Computed values

According to r²SCAN, Cd4ZnS3Te2 (R3m) has a lowest ω_opt(Γ) (< 0 if imaginary) of 20.51 1/cm.